Compound	Space group	Case	Theory	Calculated electronic band gap [eV]
monoclinic ordered ZrSi0.5Ge0.5(010) surface	#11	film thickness 5.8 Å	PW91	0.0